DFT results

Within PBEsol, ZnCuAg4 [C2/m] (remark: without LO-TO splitting) is found to have a top zone-centre optical mode of 195 cm-1.
Within PET-OMAD-S (machine-learned potential), cubic ScAg2Zn [Fm-3m] (remark: without LO-TO splitting) is found to have a top zone-centre optical mode of 223 cm-1.